Calculated properties

r2SCAN predicts that the complex formed by a F substitutional on O and a Si substitutional on Y in cubic Y2O3 (charge 0, C1 symmetry, local vibrational mode: the 2nd highest of 3) (remark: its lab check passed, but had no case like this) has a ²⁸Si→³⁰Si isotope shift of the harmonic frequency for the defect's Si atom of -9.8 cm^-1. r2SCAN predicts that Mg on Ga's site next to N on P's site in zinc-blende GaP (space group F-43m) (charge -1, C3v symmetry, local vibrational mode: the highest of 3, 2-fold degenerate) has a harmonic ¹⁴N → ¹⁵N isotope shift for the defect N atom of -16.1 cm^-1. r2SCAN gives the complex formed by a Si substitutional on La and H at an interstitial site in A-La2O3 (charge +2, C1 but nearly Cs symmetry, local vibrational mode: the highest of 7, mainly a stretch of O-H) (remark: may depend on the cell's size and k-points) a harmonic frequency shift on replacing the defect's hydrogen with deuterium of -969.5 cm^-1, a H/D wavenumber ratio in the harmonic approximation on deuteration of the defect of 1.374 and a Δω_harm (¹⁶O → ¹⁸O at an O site 0.97 Å from the defect H) of -11.5 cm^-1. r2SCAN predicts that the complex formed by S on a lattice site and H at an interstitial site in Ge (at the measured lattice, charge +1, C3v symmetry, local vibrational mode: the 2nd highest of 3, a bend or wag of H across its bond to Ge, 2-fold degenerate) (remark: the cell may be too small) has a harmonic frequency shift on replacing the defect's hydrogen with deuterium of -150.5 cm^-1 and a H/D wavenumber ratio in the harmonic approximation on deuteration of the defect of 1.386. r2SCAN predicts that the complex formed by a Li substitutional on Al and H at an interstitial site in AlN (charge +1, Cs symmetry, local vibrational mode: the only one, mainly a stretch of N-H) (remark: the ground state's spin is unsure) has a harmonic frequency shift on replacing the defect's hydrogen with deuterium of -943.5 cm^-1, a H/D wavenumber ratio in the harmonic approximation on deuteration of the defect of 1.373 and a harmonic ¹⁴N → ¹⁵N isotope shift for an N atom 1.02 Å from the defect H atom of -6.8 cm^-1.